{"compound": "low-density amorphous InGaZnO4 (5.53 g/cm³)", "system": "Ga atom (bonded to 5 O at 1.84 to 2.05 Å), defect-free, quenched sample 7", "method": "r²SCAN with semicore states", "remark": "such values missed their lab check; a learned potential made the glass", "⁷¹Ga C_Q [MHz]": -13.5}